With r2SCAN meta-GGA, we obtain for Au₃Cu (Pmmn, no. 59) ((001) biaxial strain, ε = +0.8%) an average DOS within approximately ±0.2 eV of the Fermi level of 0.296 states/eV per atom, an E_strain of 1.161 meV per atom and an average in-plane stress (σxx + σyy)/2 (tensile > 0) of 1.166 GPa. Calculations on SrMnZn₃ (Pm3̄m, no. 221) with SevenNet-l3i5 (machine-learned potential) (remark: not the ground state) yield a bulk modulus K of 48 GPa. With PET-OMat-S (machine-learned potential), we obtain for NiZr4N5 (I4/m) a heat of formation of -1.4 eV/atom. With DFT (PBEsol), we obtain for Nb2Rh3 (I4/mmm) a calculated density of 10.68 g/cc, a ⟨dNN⟩ of 2.648 Å, an a of 3.284 Å, a c-axis lattice parameter of 14.26 Å and a mean distance d_avg of the 14 nearest atoms from the Nb site of 2.909 Å. Calculations on InGaAs2 (P3m1) (on the lattice of InGaP2) with DFT (PBEsol) yield a lowest zone-centre optic mode frequency (negative when imaginary) of 24.24 1/cm. With DFT (PBEsol), we obtain for RbYCl₂Br₂ (R3m, no. 160) (remark: doubtful) an electron effective mass m* of 2.23 mₑ. Calculations on Sn₂TeS₆ (P3̄1m, no. 162) with MACE-MPA-0+D3(BJ) (machine-learned potential) yield a Voigt–Reuss–Hill shear modulus of 19.25 GPa, a Hill Young's modulus EH of 49.13 GPa, a C11 of 116.4 GPa, a C12 of 40.27 GPa, a C13 of 11.38 GPa and a C33 of 35.76 GPa. With DFT (PBEsol), we obtain for RbIBr₂ (R3̄m, no. 166) (+2.4% axial strain in the [0001] direction) an electron effective mass m* of 0.74 mₑ. With SOGGA, we obtain for Ta₂Nb₄As₃P₃ (Cm, no. 8) an average DOS within approximately ±0.4 eV of the Fermi level of 0.252 states/eV per atom. With HSE06 hybrid DFT, we obtain for MgLaNi₂Ga₂ (P3̄m1, no. 164) ((0001) biaxial strain, ε = +0.8%) a computed energy band gap of 0.0 eV. Calculations on PdGe (P6₃/mmc, no. 194) with AM05 (remark: doubtful: it includes the strain energy of another functional's geometry) yield a heat of formation of -0.4 eV/atom. With HSE06 hybrid DFT, we obtain for RuGa₂ (P4/mmm, no. 123) an average volume per atom of 17 Å3/atom.